Calculated properties

HSE06 gives amorphous SiLaOxNy (Si:La = 77:23, O:N = 77:23) (remark: a learned potential made the glass) a calculated band gap (tail states included) of 4.339 eV.
HSE06 gives amorphous SiSrOxNy (Si:Sr = 83:17, O:N = 81:19) (remark: a learned potential made the glass) a calculated band gap (tail states included) of 4.714 eV.
HSE06 predicts that amorphous MgSiOxNy (Mg:Si = 64:36, O:N = 83:17) (remark: a learned potential made the glass) has a calculated band gap (tail states included) of 4.220 eV.
HSE06 predicts that amorphous Si₀.₅₇Al₀.₄₃O₁.₇₈₅ (remark: a learned potential made the glass) has a calculated band gap (tail states included) of 5.783 eV.